| Compound | Case | Method | Remark | Result |
|---|---|---|---|---|
| H-elimination step cyclo[CCH(O)CH2CH2CCHCH2CH]* → cyclo[CCH(O)CH2CH2CCHCHCH]* + H* on an Rh(111) slab | - | r2SCAN+rVV10//rev-vdW-DF2 | the same calculation in rev-vdW-DF2 missed its lab check; the slab's lower magnetic state isn't used | activation energy from the adsorbed reactant 0.51 eV |
| the reaction N2H4* → 2 NH2* on Ir(111) precovered with 3.9 NH per nm² | 1.03 nm² cell | RPBE//rev-vdW-DF2 | the layer has a lower arrangement that the search missed; the search may have missed a lower arrangement of the layer | activation energy from the adsorbed reactant 0.59 eV; reverse reaction barrier with respect to separately adsorbed products 1.16 eV; transition-state destabilization relative to the clean surface, both energies referenced to the gas (positive = less stable) 0.69 eV |